DFT results

PBEsol+DMFT predicts that Heusler InMgNi₂ [Fm3̄m, no. 225] has a largest local d moment surviving at long times in the paramagnet of 0.085 μB, a max. d-shell μ_inst of 0.911 μB and a quasiparticle mass renormalization of 1.322.
PBEsol+DMFT predicts that Ag substituting for Au in TiAu2 [I4/mmm] (1 in 18) has a largest local d moment surviving at long times in the paramagnet of 0.423 μB and a max. d-shell μ_inst of 1.692 μB.
PBEsol+DMFT gives Cr substituting for Nb (Cr_Nb) in tetragonal KNbO₃ (dopant: Cr, 25%) a largest local d moment surviving at long times in the paramagnet of 1.023 μB and a max. d-shell μ_inst of 1.820 μB.
PBEsol+DMFT gives CaMn2As2 [P-3m1] a largest local d moment surviving at long times in the paramagnet of 4.629 μB and a max. d-shell μ_inst of 4.670 μB.
PBEsol+DMFT predicts that BRuTa [Pmma, no. 51] has a largest local d moment surviving at long times in the paramagnet of 0.113 μB and a max. d-shell μ_inst of 1.515 μB.
PBEsol+DMFT gives Ga substituting for Ge (Ga_Ge) in FeGe₂RuSr [I4̄m2, no. 119] (dopant: Ga, 10%) a largest local d moment surviving at long times in the paramagnet of 1.653 μB and a max. d-shell μ_inst of 2.231 μB.
PBEsol+DMFT gives Mn substituting for Sn (Mn_Sn) in α-PbO2-type O₂Sn (dopant: Mn, 25%) a largest local d moment surviving at long times in the paramagnet of 2.984 μB and a max. d-shell μ_inst of 3.177 μB.
PBEsol+DMFT gives PdSi₂Zr₂ [P4/mbm, no. 127] a largest local d moment surviving at long times in the paramagnet of 0.000 μB and a max. d-shell μ_inst of 0.799 μB.
PBEsol+DMFT gives KRhS₂ [C2/m, no. 12] a largest local d moment surviving at long times in the paramagnet of 0.000 μB and a max. d-shell μ_inst of 1.161 μB.
PBEsol+DMFT gives a neutral V-on-Mg antisite (site 1 of 3) in Mg6VFeO8 [P4/mmm] (32-atom cell) a largest local d moment surviving at long times in the paramagnet of 3.850 μB and a max. d-shell μ_inst of 3.871 μB.
PBEsol+DMFT predicts that S substituting for O (S_O) in C₂MgMnO₆ [R3̄, no. 148] (1/18 substitution) has a largest local d moment surviving at long times in the paramagnet of 4.885 μB and a max. d-shell μ_inst of 4.896 μB.
PBEsol+DMFT gives a freestanding sheet of S₂Ti [R3m, no. 160] (1L) a largest local d moment surviving at long times in the paramagnet of 0.028 μB and a max. d-shell μ_inst of 1.452 μB.